formula	theory	remark	Allen-Feldman thermal conductivity at 300 K [W/(m K)]	thermal diffusivity at 300 K [mm²/s]
melt-quenched amorphous Sn₀.₅₇Zn₀.₂₇Mg₀.₁₆O₁.₅₇	r²SCAN+rVV10	a learned potential made the glass; this method failed its lab check; its conductivities tend to be low	0.810	0.319
melt-quenched amorphous Sn₀.₃₆In₀.₃₅Zr₀.₁₇Zn₀.₁₂O₁.₇	r²SCAN+rVV10	a learned potential made the glass; this method failed its lab check; its conductivities tend to be low	0.834	0.333
melt-quenched amorphous Ga₀.₈₅Si₀.₁₅Ox	r²SCAN+rVV10	a learned potential made the glass; this method failed its lab check; its conductivities tend to be low	0.843	0.341
melt-quenched amorphous Sn₀.₆₇Si₀.₂₅W₀.₀₈O₂.₀₈	r²SCAN+rVV10	a learned potential made the glass; this method failed its lab check; its conductivities tend to be low	0.633	0.285
amorphous Sb47Se29Te24	r²SCAN+rVV10	a learned potential made the glass; this method failed its lab check; its conductivities tend to be low	0.164	0.133
melt-quenched amorphous silicon-selenium (25 at.% Si and 75 at.% Se)	r²SCAN+rVV10	a learned potential made the glass; this method failed its lab check; its conductivities tend to be low	0.140	0.117
amorphous H40Si30N20O10 at 2.102 g/cm³	r²SCAN+rVV10	a learned potential made the glass; this method failed its lab check; its conductivities tend to be low	0.603	0.328
melt-quenched amorphous Hf₀.₈₄Mg₀.₁₆Ox	r²SCAN+rVV10	a learned potential made the glass; this method failed its lab check; its conductivities tend to be low	0.846	0.327
melt-quenched amorphous Te₀.₇₉Ag₀.₂₁	r²SCAN+rVV10	a learned potential made the glass; this method failed its lab check; its conductivities tend to be low	0.177	0.136
amorphous Al67Si27Zr6 oxide	r²SCAN+rVV10	a learned potential made the glass; this method failed its lab check; its conductivities tend to be low	1.18	0.522
melt-quenched amorphous TeO₂-WO₃-Na₂O-Nb₂O₅ (molar ratio 70:19:7:4)	r²SCAN+rVV10	a learned potential made the glass; this method failed its lab check; its conductivities tend to be low	0.501	0.238
amorphous Al91Mg9 oxide	r²SCAN+rVV10	a learned potential made the glass; this method failed its lab check; its conductivities tend to be low	1.56	0.622
amorphous Sn72In23Ga5 oxide	r²SCAN+rVV10	a learned potential made the glass; this method failed its lab check; its conductivities tend to be low	0.786	0.321
melt-quenched amorphous hafnium zirconium yttrium oxynitride (Hf₀.₄₄Zr₀.₃₅Y₀.₂₁O₁.₆₇₆N₀.₁₄₆)	r²SCAN+rVV10	a learned potential made the glass; this method failed its lab check; its conductivities tend to be low	0.882	0.356
melt-quenched amorphous Zn₀.₄Sn₀.₃₉Mg₀.₂₁O₁.₃₉	r²SCAN+rVV10	a learned potential made the glass; this method failed its lab check; its conductivities tend to be low	0.827	0.313
melt-quenched amorphous gallium indium zinc oxide (In/(Ga+In+Zn) = 0.33, Zn/(Ga+In+Zn) = 0.33)	r²SCAN+rVV10	a learned potential made the glass; this method failed its lab check; its conductivities tend to be low	0.778	0.302
melt-quenched amorphous aluminum silicon hafnium oxynitride (Al₀.₅₂Si₀.₃₅Hf₀.₁₃O₀.₆₉₆N₀.₆₉₆)	r²SCAN+rVV10	a learned potential made the glass; this method failed its lab check; its conductivities tend to be low	1.10	0.479
melt-quenched amorphous silicon aluminum oxynitride (Si₀.₇Al₀.₃O₁.₁₀₅N₀.₄₉₇)	r²SCAN+rVV10	a learned potential made the glass; this method failed its lab check; its conductivities tend to be low	1.17	0.567
melt-quenched amorphous silicon-carbon-nitrogen (64 at.% Si, 10 at.% C and 26 at.% N, 2.445 g/cm3)	r²SCAN+rVV10	a learned potential made the glass; this method failed its lab check; its conductivities tend to be low	0.880	0.491
amorphous La58Nb42 oxide	r²SCAN+rVV10	a learned potential made the glass; this method failed its lab check; its conductivities tend to be low	0.699	0.321
amorphous Hf64Si36 oxide	r²SCAN+rVV10	a learned potential made the glass; this method failed its lab check; its conductivities tend to be low	0.674	0.298
melt-quenched amorphous Nb₀.₇₁Bi₀.₂₉O₂.₂₁	r²SCAN+rVV10	a learned potential made the glass; this method failed its lab check; its conductivities tend to be low	0.641	0.307
melt-quenched amorphous Al₀.₃₈Hf₀.₃₂Sc₀.₁₆Ta₀.₁₄O₁.₈	r²SCAN+rVV10	a learned potential made the glass; this method failed its lab check; its conductivities tend to be low	0.905	0.363
amorphous Ge38Se40Te22	r²SCAN+rVV10	a learned potential made the glass; this method failed its lab check; its conductivities tend to be low	0.149	0.116